First-principles data

Crystal, Symmetry, Method, Remark, Result
yttrium manganese nitride Y4MnN5, "Immm, No. 71", DFT (r2SCAN), -, maximum on-site magnetic moment 2.63 μB; μ_0M_s 0.00 T; magnetic energy difference ΔE = E_other − EFM (lowest-energy other order) -100 meV per magnetic atom
V2SiSe5, "P-1, No. 2", r²SCAN+rVV10, -, maximum on-site magnetic moment 1.91 μB; μ_0M_s 0.27 T; magnitude of the spin polarisation P at the Fermi energy 100 %; magnetic energy difference ΔE = E_other − EFM (lowest-energy other order) 14 meV per magnetic atom
manganese iron fluoride MnFeF5, "P21/c, No. 14", r²SCAN+U, -, maximum on-site magnetic moment 4.16 μB; μ_0M_s 0.00 T; magnetic energy difference ΔE = E_other − EFM (lowest-energy other order) -83 meV per magnetic atom
magnesium manganese nitride Mg3Mn2N4, "I4/mmm, No. 139", DFT (r2SCAN), -, maximum on-site magnetic moment 3.02 μB; μ_0M_s 0.00 T; magnitude of the spin polarisation P at the Fermi energy 0.00 %; magnetic energy difference ΔE = E_other − EFM (lowest-energy other order) -54 meV per magnetic atom
barium copper oxide BaCu4O5, "I4/mmm, No. 139", DFT (r2SCAN), -, maximum on-site magnetic moment 0.50 μB; μ_0M_s 0.00 T; magnitude of the spin polarisation P at the Fermi energy 0.00 %; magnetic energy difference ΔE = E_other − EFM (lowest-energy other order) -87 meV per magnetic atom
tantalum vanadium oxide Ta2VO7, "P21, No. 4", r²SCAN+U+rVV10, the magnetic order is undecided, maximum on-site magnetic moment 1.50 μB; μ_0M_s 0.10 T; magnetic energy difference ΔE = E_other − EFM (lowest-energy other order) 0.0 meV per magnetic atom
lutetium copper iron oxide Lu2CuFeO5, "Pmn21, No. 31", r²SCAN+U, -, maximum on-site magnetic moment 3.87 μB; μ_0M_s 0.00 T; magnetic energy difference ΔE = E_other − EFM (lowest-energy other order) -155 meV per magnetic atom
Sc4B3Bi, Cmmm, DFT (r2SCAN), the magnetic order is undecided, maximum on-site magnetic moment 0.18 μB; μ_0M_s 0.09 T; magnitude of the spin polarisation P at the Fermi energy 14 %
yttrium titanium nitride YTiN, "P4/nmm, No. 129", DFT (r2SCAN), -, maximum on-site magnetic moment 0.50 μB; μ_0M_s 0.00 T; magnitude of the spin polarisation P at the Fermi energy 0.00 %; magnetic energy difference ΔE = E_other − EFM (lowest-energy other order) -29 meV per magnetic atom
gallium vanadium oxide GaV2O4, "I-4m2, No. 119", hybrid DFT (HSE06), -, maximum on-site magnetic moment 1.81 μB; μ_0M_s 0.00 T
indium molybdenum fluoride InMo3F12, "P21/c, No. 14", DFT (r2SCAN), -, maximum on-site magnetic moment 1.69 μB; μ_0M_s 0.00 T; magnetic energy difference ΔE = E_other − EFM (lowest-energy other order) -37 meV per magnetic atom
sodium manganese scandium oxide Na2MnSc2O5, "P3m1, No. 156", DFT (r2SCAN), -, maximum on-site magnetic moment 3.82 μB; μ_0M_s 0.00 T; magnetic energy difference ΔE = E_other − EFM (lowest-energy other order) -233.4 meV per magnetic atom